Simulation summary

anatase (TiO₂), Ni dopant on a Ti site, charge -2, spin 1, about D2d symmetry, nucleus: Ni with 6 O at 2.01 to 2.09 Å, part of the defect and with the most spin by DD-PBE0 on HSE06 geometries (remark: not checked against measurements) → nuclear quadrupole coupling constant e²qQ/h of ⁶¹Ni 4.16 MHz